First-principles data

compound, space group, case, functional, result, measured
Ga3PSb2, I-4m2, "(100) surface, 8.5 Å film", hybrid DFT (HSE06), E_vac − E_VBM 4.95 eV, -
delta′-niobium nitride, P63/mmc, "(10-10) facet, 7.8 Å film", DFT (PBEsol), work function Φ 3.59 eV, NbN (phase not stated): work function = 3.92 eV